DFT results

crystal, case, method, length of the new Si-Ge bond in the product [Å], length of the new H-Si bond in the product [Å]
otherwise H-covered Si(110), "reaction SiH2Cl2(g) → SiHCl2* + H* (dissociative adsorption; SiHCl2 goes to the Ge atom and H to the Si atom) at two bonded surface atoms (bare Si and bare Ge), 1.25 nm² cell", r2SCAN+rVV10, 2.40, 1.49